DFT results

Formula & Space group & System & Method & Length of the most stretched W–Si bond at 17.5% shear strain [Å] & Length of the most stretched W–Si bond at 21% shear strain [Å] & Length of the most stretched W–Si bond at 24.5% shear strain [Å] & Length of the most stretched W–Si bond at 25.5% shear strain [Å] & Length of the most stretched W–Si bond at 26.2% shear strain [Å] & Length of the most stretched W–Si bond at 27.1% shear strain [Å] \\
\hline
W5Si3 & I4/mcm & W5Si3-type structure, in shear on (110) along [001], other stresses relaxed & r²SCAN & 2.874 & 2.968 & 3.070 & 3.108 & 3.136 & 3.181 \\